First-principles data

r2SCAN+rVV10 gives polar orthorhombic (Pca21) ZrO₂ with Ge on 6.25% of the cation sites (one Zr₃₀Ge₂O₆₄ quasi-random supercell as a single-domain (001) film, equibiaxial strain of -3%, Voigt axes set with 1 on the long axis and 3 on the polarization vector counted from the fluorite structure) a clamped-ion piezoelectric constant e33 of 0.67 C/m², an internal-strain part of the piezoelectric constant e33 of -1.59 C/m² and a clamped-ion elastic constant C33 of 456 GPa. DD-PBE0 predicts that nitrogen substituting for oxygen in amorphous indium gallium zinc oxide (In:Ga:Zn = 4:1:1) (oxygen position formerly bound to zinc (2.02 Å) and indium (2.16, 2.16, 2.39 Å), electron chemical potential at the CBM, atomic references ½N₂ and ½O₂) (remark: a learned potential made the glass; not checked against measurements, and a related check on crystals missed; one site in one model) has a formation energy (charge +1) of 5.82 eV and a formation energy (charge -1) of 3.81 eV.